Simulation summary

GAM predicts that the (100) surface of SnPb4Se5 (Immm) (8.6 Å thick film) (remark: doubtful: it includes the strain energy of another functional's geometry) has a surface energy of 0.12 J/m2.
MACE-MPA-0 (machine-learned potential) predicts that the (110) surface of Rb2HgO2 (I4/mmm) (8.7 Å film) has a surface energy of 0.19 J/m2.
r²SCAN gives the (11-20) surface of Zn2Ca2SiGe (P-6m2) (4.2 Å thick film) a surface energy of 1.08 J/m2.
r²SCAN predicts that the (010) surface of Rb2MgZn2Se4 (C2/m) (4.0 Å film) has a surface energy of 0.40 J/m2.
PBEsol gives the (100) surface of NbLi3O4 (I4/mmm) (6.1 Å thick film) a surface energy of 0.75 J/m2.
PBEsol gives the (10-10) surface of Mo3ZrHf2N6 (P-62m) (13.2 Å thick film) a surface energy of 2.36 J/m2.
r²SCAN predicts that the (0001) surface of CuCo2Sc4 (R-3m) (7.0 Å thick film) has a surface energy of 1.14 J/m2.
r²SCAN gives the (001) surface of VTiGe (I4/mmm) (20.8 Å thick film) a surface energy of 1.73 J/m2.
vdW-DF2 gives the (110) surface of Pd3Ti5 (P4/mmm) (8.2 Å thick film) (remark: doubtful: it includes the strain energy of another functional's geometry) a surface energy of 1.70 J/m2.
PBEsol predicts that the (11-20) surface of AlCoRh2 (P3m1) (8.0 Å thick film) has a surface energy of 2.40 J/m2.
MACE-MPA-0 (machine-learned potential) gives the (010) surface of ZnPtSr2 (P21/m) (8.8 Å thick film) a surface energy of 0.56 J/m2.
PBEsol predicts that the (010) surface of MnOF2 (P21/c) (12.3 Å thick film) has a surface energy of 0.21 J/m2.
MS1 predicts that the (010) surface of AlGa2B2P5 (Cm) (3.5 Å thick film) (remark: doubtful: it includes the strain energy of another functional's geometry) has a surface energy of 0.67 J/m2.
PBEsol gives the (100) surface of AlZn2Ti5 (I4/mmm) (5.9 Å thick film) a surface energy of 1.99 J/m2.
PBEsol gives the (11-20) surface of CuCs5Sb2 (R-3m) (12.7 Å thick film) a surface energy of 0.21 J/m2.
PBEsol gives the (110) surface of ZnRhFeTa (F-43m) (4.2 Å thick film) a surface energy of 2.40 J/m2.